Calculated properties

Compound & Symmetry & Functional & Result \\
\hline
La$_{8}$PdAl$_{2}$ & C2/m & r2SCAN & closest La–Pd contact distance 3.07 Å; NN La–La separation 3.18 Å; closest La–Al contact distance 3.23 Å \\
Sr3InTi2O9 & P-3m1 & r2SCAN & R(450 nm) 13 %; R(550 nm) 11 %; R(633 nm) 9 %; R(650 nm) 9 % \\
Ti$_{2}$NbMo & F-43m & r2SCAN & magnetic moment at the Nb site 0.11 μ_B; magnetic moment at the Mo site -0.25 μ_B \\
BaY(BO$_{3}$)$_{2}$ & C2/c & HSE06 & maximum magnitude of the atomic-sphere moment μ(O) 0.17 μ_B \\
NiRu$_{2}$Al$_{3}$ & P4/mmm & r2SCAN & ΔE$_{f}$ -0.7 eV/atom \\
VCoNi$_{2}$ & Amm2 & r2SCAN & ω$_{p}$ 1.94 eV; rms Fermi velocity ⟨v_F²⟩^(1/2) 1.50 ×10⁵ m/s; product of electrical resistivity ρ and carrier mean free path λ 21.6 ×10⁻¹⁶ Ω m²; lowest free-carrier plasma energy 1.63 eV; ω$_{p}$,max 2.17 eV; figure of merit ρλ along the optimal transport axis 17.7 ×10⁻¹⁶ Ω m² \\
Cs2SiIBr5 & I4mm & r²SCAN+rVV10 & mean atomic volume 34 Å³/atom \\
H$_{9}$Si$_{3}$N & P-1 & r²SCAN+rVV10 & volumetric mass density 1.20 g/cm³ \\